We ran TASK on an O vacancy with added S near the interface of amorphous Al2O3 on β-Ga2O3(-201) (depth in a-Al2O3 = 1.1 Å, relative to interface 1) (remark: one site in one model; one charge is only metastable; the glass itself may hold the carrier; the passivant doesn't stay bonded at the defect; includes a wider rearrangement of the stack; its depth differs with its charge; the same calculation in HSE06 missed its lab check) and found that its (+6/+4) CTL referenced to the VBM of β-Ga2O3 is 0.68 eV.